[RPBE] Ta5W3 (space group P4/mmm) (remark: +1.08 eV on another face): DFT-RPBE ΔΔE_ads(H − N) = 1.716 eV